formula  system  theory  remark  desorption energy of the etching product [eV]
amorphous HfO₂ surface with an F coverage of 6.7 nm⁻²  reaction Hf(acac)* + 3 F* → Hf vacancy + HfF3(acac)(g) at a top Hf atom (originally bonded to 5 F and 1 O), A = 1.19 nm² per surface cell  HSE06-D3(BJ)//r2SCAN+rVV10  not checked against measurements; a state may be metastable; one patch of a glass that a learned potential made; the surface is metastable, as it has a lower form  4.17
(100) surface of β-ZrF₄ with one ZrF₄ unit added  reaction Zr(hfac)2* + 2 F* → ZrF2(hfac)2(g) at the added Zr atom (originally bonded to 6 F), A = 1.54 nm² per surface cell  ωB97M-V//r2SCAN+rVV10  not checked against measurements  2.61
α-AlF3(01-12) at its fivefold site  reaction Al(acac)* + 2 F* → Al vacancy + AlF2(acac)(g) at a top Al atom (originally bonded to 5 F), 1.92 nm² cell  RPBE//r2SCAN+rVV10  not checked against measurements  2.55
fluorinated α-Al₂O₃ (0001) surface with an F coverage of 10.2 nm⁻²  reaction Al(py)* + 3 F* → Al vacancy + AlF3(py)(g) (py = pyridine) at a top Al atom (originally bonded to 3 F and 3 O), restructured surface, 1.37 nm² supercell  r2SCAN+rVV10  not checked against measurements; a state may be metastable; the starting site has a lower form; the surface has many rebuilt forms, and lower ones may exist  5.20
LaF3(0001)  reaction La* + 3 F* → La vacancy + LaF3(g) at a top La atom (originally bonded to 9 F), 1.33 nm² cell  rev-vdW-DF2//r2SCAN+rVV10  not checked against measurements  5.32
NiCl2(10-14)  reaction Ni(py)* + 2 Cl* → Ni vacancy + NiCl2(py)(g) (py = pyridine) at a top Ni atom (originally bonded to 5 Cl), 1.44 nm² cell  RPBE//r2SCAN+rVV10  not checked against measurements  1.13
bare bixbyite-type In₂O₃(111)  reaction InCl3(THF)2* + 3 H* (on O) → In vacancy holding 3 H + InCl3(THF)2(g) at a top In atom (originally bonded to 5 O), A = 1.78 nm² per surface cell  HSE06-D3(BJ)//r2SCAN+rVV10  not checked against measurements; a state may be metastable  2.66
amorphous GaF3  reaction GaCl3* → Ga vacancy + GaCl3(g) at a top Ga atom (originally bonded to 5 F), 1.39 nm² cell  rev-vdW-DF2//r2SCAN+rVV10  not checked against measurements; one site of one small amorphous model  1.80
MnCl2(10-14)  reaction Mn(CO)* + 2 Cl* → Mn vacancy + MnCl2(CO)(g) at a top Mn atom (originally bonded to 5 Cl), 1.58 nm² cell  RPBE//r2SCAN+rVV10  not checked against measurements  0.94
fluorinated bixbyite Y₂O₃(111) with 3.1 F/nm²  reaction YCl3* → Y vacancy + YCl3(g) at a top Y atom (originally bonded to 3 O and 3 F), A = 1.94 nm² per surface cell  HSE06-D3(BJ)//r2SCAN+rVV10  not checked against measurements; a state may be metastable  8.84
MgF₂(110) surface  reaction MgH2* → Mg vacancy + MgH2(g) at a top Mg atom (originally bonded to 5 F), A = 1.58 nm² per surface cell  r2SCAN+rVV10  not checked against measurements  4.47
pristine wurtzite ZnO(10-10)  reaction ZnCl2(THF)* + 2 H* (on O) → Zn vacancy holding 2 H + ZnCl2(THF)(g) at a top Zn atom (originally bonded to 3 O), A = 1.34 nm² per surface cell  RPBE//r2SCAN+rVV10  not checked against measurements; a state may be metastable  1.22